{"formula": "low-density a-InGaZnO4 (ρ = 4.75 g/cm³)", "case": "Zn atom (bonded to 4 O; 3.84 Å from the defect) at an O vacancy holding two H (charge +2; as one H on metal and a hydroxyl; the missing O was bonded to 2 In and 1 Ga; nearest metals Ga at 1.7 Å, In at 2.0 Å, In at 2.4 Å, Ga at 3.3 Å and Zn at 3.8 Å)", "xc": "HSE06 on r2SCAN geometries", "remark": "such values missed their lab check; a learned potential made the glass", "⁶⁷Zn NQCC (C_Q) [MHz]": -30.2}